DFT results

When rhombohedral Rb$_5$AuBi$_2$ [R$\bar{3}$m] is calculated with HSE06 hybrid DFT, the computed band gap is 0.85 eV.
When orthorhombic Rh$_4$Pd [Immm] is calculated with r2SCAN meta-GGA, the computed band gap is 0.00 eV.
We ran r2SCAN meta-GGA on Pd5AgP2 [Immm] and found that its computed band gap is 0.00 eV.
When orthorhombic TlUSbO$_6$ [Imma] is calculated with HSE06 hybrid DFT, the computed band gap is 3.34 eV.
When SrLa2Mn3O9 [P-3c1] is calculated with HSE06 hybrid DFT, the computed band gap is 0.00 eV.
We ran HSE06 hybrid DFT on monoclinic Ba$_2$PaN$_3$ [C2/m] and found that its computed band gap is 1.32 eV.
We ran HSE06 hybrid DFT on F6 In1 Sc1 [R-3] and found that its computed band gap is 8.37 eV.
We ran HSE06 hybrid DFT on BaCdO2 [Pnma] and found that its computed band gap is 2.26 eV.